Computed values

rev-vdW-DF2 predicts that adsorbed BH₃ on Rh(211) with preadsorbed Cl at 5.6 atoms/nm² (in-plane cell area 1.07 nm²) (remark: this method missed its lab check on clean surfaces) has an adsorption energy E_ads (negative = bound) of -1.94 eV and an adsorption energy relative to that on the clean surface (positive = destabilized) of 0.80 eV.
RPA+rSE@PBEsol//r2SCAN+rVV10 gives RuO₄ on alpha-cristobalite SiO₂(101) bearing 4.9 surface F per nm² (undissociated, 0.61 molecules/nm²) (remark: not checked against measurements) an adsorption energy (negative if bound) of -0.35 eV.
rev-vdW-DF2 gives Sc(Me-amd)Cp2 adsorbed on Al/Sc-terminated Al3Sc(111) precovered with 2.0 (Cp) per nm² (2.03 nm² cell, Me-amd: N,N'-dimethylacetamidinate) (remark: this method missed its lab check on clean surfaces) an adsorption energy E_ads (negative = bound) of -1.04 eV and an adsorption energy relative to that on the clean surface (positive = destabilized) of 0.21 eV.
optB88-vdW//rev-vdW-DF2 gives NiCp(NO) adsorbed on Ni/Si-terminated NiSi(111) precovered with 7.8 Ni per nm² (in-plane cell area 1.16 nm²) (remark: the same calculation in rev-vdW-DF2 missed its lab check on clean surfaces) an adsorption energy E_ads (negative = bound) of -3.21 eV.
optB88-vdW//rev-vdW-DF2 predicts that CH3 adsorbed on Al-terminated RuAl(100) precovered with 5.6 Cl per nm² (1.07 nm² cell) (remark: the same calculation in rev-vdW-DF2 missed its lab check on clean surfaces; the search may have missed a lower arrangement of the layer) has an adsorption energy E_ads (negative = bound) of -2.16 eV and an adsorption energy relative to that on the clean surface (positive = destabilized) of 0.22 eV.
rev-vdW-DF2 gives GaMe3 adsorbed on Pt(111), with a quarter layer of O in fcc hollows (2×2) (undissociated, 0.94 molecules/nm²) (remark: not checked against measurements; at best metastable, as a reacted form is lower in r2SCAN+rVV10) an adsorption energy (negative if bound) of -0.81 eV.
rev-vdW-DF2 gives MoOF₄ adsorbed on Mo(110) with a precoverage of 3.6 C₂H₅ nm⁻² (in-plane cell area 1.12 nm²) (remark: this method missed its lab check on clean surfaces; the layer rearranges into a higher form than its reference, and a lower one may exist; it may split as it lands) an adsorption energy E_ads (negative = bound) of -3.56 eV and an adsorption energy relative to that on the clean surface (positive = destabilized) of 0.05 eV.
optB88-vdW//rev-vdW-DF2 gives CH₃* on p-cymene-precovered Ru(0001) (0.6 cymene/nm²) (1.59 nm² cell, cymene: p-cymene) (remark: the same calculation in rev-vdW-DF2 missed its lab check on clean surfaces) an adsorption energy E_ads (negative = bound) of -2.24 eV.
ωB97M-V//r2SCAN+rVV10 predicts that atomic N adsorbed on fluorinated monoclinic ZrO2(001), with 7.5 bridging F per nm² (surface coverage 0.93 /nm²) (remark: not checked against measurements; a bond of the surface opens) has an adsorption energy (negative if bound) of -1.45 eV and an adsorption energy referenced to half a gas-phase N₂ molecule of 3.56 eV.
HSE06-D3//r2SCAN+rVV10 predicts that Hf(NMe2)4 adsorbed on β-Si3N4(0001) with 6.0 Si-H and 6.0 NH per nm² (undissociated, 0.67 molecules/nm²) (remark: not checked against measurements) has an adsorption energy (negative if bound) of -0.99 eV.
r2SCAN+rVV10//rev-vdW-DF2 predicts that Al(N(CH₃)₂)2F adsorbed on a (101̄1)-oriented, aluminum-terminated Ni₂Al₃ substrate (remark: the same calculation in rev-vdW-DF2 missed its lab check) has an adsorption energy E_ads (negative = bound) of -3.56 eV and an E_form (ref. Al(s), CH₄(g), NH₃(g), HF(g), H₂(g)) of -1.12 eV.
optB88-vdW//rev-vdW-DF2 predicts that TiI4 adsorbed on Al-terminated γ-TiAl(110) precovered with 6.6 I per nm² (1.37 nm² cell) (remark: the same calculation in rev-vdW-DF2 missed its lab check on clean surfaces; the surface itself rearranges; may include a further rebuilding of the surface) has an adsorption energy E_ads (negative = bound) of -0.72 eV.
optB88-vdW//rev-vdW-DF2 gives SiH3N(CH3)2 adsorbed on Si-terminated MnP-type RhSi(011) (axes b < a < c) precovered with 7.6 Cl per nm² (1.58 nm² cell) (remark: the same calculation in rev-vdW-DF2 missed its lab check on clean surfaces; the layer rearranges into a higher form than its reference, and a lower one may exist) an adsorption energy E_ads (negative = bound) of -0.85 eV.
r2SCAN+rVV10//rev-vdW-DF2 predicts that adsorbed ZrF₃ on the Al-terminated ZrAl₃(110) slab in the D0₂₃ structure (remark: the same calculation in rev-vdW-DF2 missed its lab check) has an adsorption energy E_ads (negative = bound) of -2.97 eV and a formation energy relative to Zr(s), HF(g) and H₂(g) of -6.42 eV.
RPBE//rev-vdW-DF2 predicts that SiBr₃CH₃* on Si-terminated ZrSi₂(021) (c < a < b) (remark: the same calculation in rev-vdW-DF2 missed its lab check) has an adsorption energy E_ads (negative = bound) of 0.35 eV and a ΔEf [CH₄(g)/SiH₄(g)/HBr(g)/H₂(g) reference] of -1.52 eV.
r2SCAN+rVV10//rev-vdW-DF2 gives atomic Cl on the (110) facet of NiAl terminated by both Al and Ni, precovered with 3.2 CH₃CH(CH₂)CH₃ per square nanometre (in-plane cell area 0.94 nm²) (remark: the same calculation in rev-vdW-DF2 missed its lab check on clean surfaces) an adsorption energy E_ads (negative = bound) of -3.65 eV and an adsorption energy relative to that on the clean surface (positive = destabilized) of -0.19 eV.
optB88-vdW//rev-vdW-DF2 predicts that AlI3 adsorbed on Al/Co-terminated CoAl(110) precovered with 6.6 Cl per nm² (0.91 nm² cell) (remark: the same calculation in rev-vdW-DF2 missed its lab check on clean surfaces; the layer rearranges into a higher form than its reference, and a lower one may exist) has an adsorption energy E_ads (negative = bound) of -1.49 eV.
RPBE-D3//r2SCAN+rVV10 predicts that MeOH adsorbed on hydroxylated MgO(111), with 13.1 bridging OH per nm² (coverage 1.09 per nm², intact) (remark: not checked against measurements) has an adsorption energy (negative if bound) of -0.60 eV.
rev-vdW-DF2//r2SCAN+rVV10 predicts that HCOOH on fluorinated TiO₂(101) (anatase) carrying 5.2 terminal F and 5.2 bridging F per square nanometre (undissociated, 0.86 molecules/nm²) (remark: not checked against measurements) has an adsorption energy (negative if bound) of -0.37 eV.
HSE06-D3//r2SCAN+rVV10 predicts that O₃ adsorbate on Ge(111) with a complete Ge–H termination layer (undissociated, 0.80 molecules/nm²) (remark: not checked against measurements; at best metastable, as a reacted form is lower in r2SCAN+rVV10) has an adsorption energy (negative if bound) of -0.43 eV.
rev-vdW-DF2 predicts that AlMe2(OiPr) adsorbed on bare θ-TaN(0001), ending in Ta (undissociated, 1.12 molecules/nm²) (remark: the same calculation in r2SCAN+rVV10 missed its lab check; counts from the monomer, though the vapour can be largely dimers; the surface is metastable, as it has a lower form; at best metastable, as a reacted form is lower in r2SCAN+rVV10) has an adsorption energy (negative if bound) of -2.95 eV.
optB88-vdW//rev-vdW-DF2 gives SiH₃Cl/ScSi(010) (Sc/Si-terminated, axis convention c < a < b) (remark: the same calculation in rev-vdW-DF2 missed its lab check; some starts fell apart, so it may be short-lived) an adsorption energy E_ads (negative = bound) of -1.20 eV and an energy of formation from SiH₄(g), HCl(g) and H₂(g) of -1.99 eV.
rev-vdW-DF2 predicts that SiHCl₃ adsorbed on Si-terminated CoSi₂(111) with 16.1 × 10¹⁴ atoms/cm² of predeposited Si (in-plane cell area 1.12 nm²) (remark: this method missed its lab check on clean surfaces) has an adsorption energy E_ads (negative = bound) of -0.36 eV and an adsorption energy relative to that on the clean surface (positive = destabilized) of 0.03 eV.
r2SCAN+rVV10//rev-vdW-DF2 gives H2 adsorbed on Al/Rh-terminated RhAl(110) precovered with 15.8 Al per nm² (1.01 nm² cell) (remark: the same calculation in rev-vdW-DF2 missed its lab check on clean surfaces) an adsorption energy E_ads (negative = bound) of -0.04 eV.
RPBE//rev-vdW-DF2 predicts that Co(iPr-dad)2 adsorbed on Co/Si-terminated CoSi(100) precovered with 1.9 N(CH3)2 per nm² (1.56 nm² cell, iPr-dad: 1,4-diisopropyl-1,4-diazabutadiene) (remark: the same calculation in rev-vdW-DF2 missed its lab check on clean surfaces) has an adsorption energy E_ads (negative = bound) of 2.31 eV and an adsorption energy relative to that on the clean surface (positive = destabilized) of 1.56 eV.
r2SCAN+rVV10//rev-vdW-DF2 predicts that atomic Cl adsorbed on Si-terminated PtSi(011) (axes b < a < c) precovered with 17.7 Pt per nm² (in-plane cell area 1.58 nm²) (remark: the same calculation in rev-vdW-DF2 missed its lab check on clean surfaces) has an adsorption energy E_ads (negative = bound) of -3.20 eV and an adsorption energy relative to that on the clean surface (positive = destabilized) of 0.81 eV.
HSE06-D3//r2SCAN+rVV10 predicts that W(NtBu)2(NMe2)2 adsorbed on bare Cu2O(111) (undissociated, 0.81 molecules/nm²) (remark: not checked against measurements) has an adsorption energy (negative if bound) of -3.73 eV.
ωB97M-V//r2SCAN+rVV10 gives N₂O on an aminated monoclinic HfO₂(001) slab with 3.8 bridging NH₂ and 3.8 bridging OH per nm² (undissociated, 0.95 molecules/nm²) (remark: not checked against measurements; the surface is metastable, as it has a lower form) an adsorption energy (negative if bound) of -0.42 eV.
RPBE//rev-vdW-DF2 gives SiH4 adsorbed on Si-terminated IrSi(011) (axes b < a < c) precovered with 5.7 F per nm² (1.57 nm² cell) (remark: the same calculation in rev-vdW-DF2 missed its lab check on clean surfaces; the surface itself rearranges; an adsorbed state may be short-lived; it may split as it lands; the layer has a lower arrangement that the search missed) an adsorption energy E_ads (negative = bound) of 0.07 eV.
rev-vdW-DF2//r2SCAN+rVV10 predicts that CH3COOH/InAs(110) (clean surface) (undissociated, 0.64 molecules/nm²) (remark: the same calculation in r2SCAN+rVV10 missed its lab check) has an adsorption energy (negative if bound) of -0.81 eV.
HSE06-D3//r2SCAN+rVV10 gives SiH₂Cl₂ on GaAs(110) with full OH coverage of the top Ga atoms and full H coverage of the top As atoms (one per atom) (undissociated, 0.74 molecules/nm²) (remark: not checked against measurements; the surface is metastable, as it has a lower form; at best metastable, as a reacted form is lower in r2SCAN+rVV10) an adsorption energy (negative if bound) of -0.81 eV.
rev-vdW-DF2//r2SCAN+rVV10 predicts that GaMe3 adsorbed on GaN(10-10), with one NH2 on each top Ga and one H on each top N (undissociated, 1.01 molecules/nm²) (remark: not checked against measurements) has an adsorption energy (negative if bound) of -0.92 eV.